{"compound": "rock-salt magnesium oxide", "system": "vacancy–N defect pair (V_Mg–N_O), charge +1, spin 1, about Cs symmetry, nucleus: Mg with 6 O at 2.03 to 2.26 Å, 2.81 Å from the atom with the most spin, mean of 2 alike", "method": "HSE", "remark": "the isotropic part lacks core polarization", "isotropic HFCC of magnesium-25 [MHz]": -1.12, "anisotropic ²⁵Mg hyperfine coupling constant b (A∥ = a + 2b) [MHz]": -0.28}
{"compound": "θ-Al2O3", "space_group": "C2/m", "system": "F on O's site next to Mg on Al's site, charge +1, spin 1/2, on the O site with 3 Al at a mean 1.83 Å and the Al site with 6 O at a mean 1.93 Å, about C1 symmetry, nucleus: Mg with 5 O at 1.93 to 2.10 Å and 1 F at 2.13 Å, part of the defect, 2.1 Å from the atom with the most spin", "method": "HSE", "remark": "HSE06, which gave the structure, may spread the hole too far; the isotropic part lacks core polarization", "isotropic HFCC of magnesium-25 [MHz]": 2.07, "anisotropic ²⁵Mg hyperfine coupling constant b (A∥ = a + 2b) [MHz]": -0.27}